Simulation summary

* NbOI$_2$-structured monolayer TiOF$_2$, in a form that is antipolar, with alternate rows of cells reversed, on the polar form's lattice: DFT-PBEsol (remark: not checked against measurements; the polar form is unstable) energy relative to the polar form -16.90 meV per 8-atom cell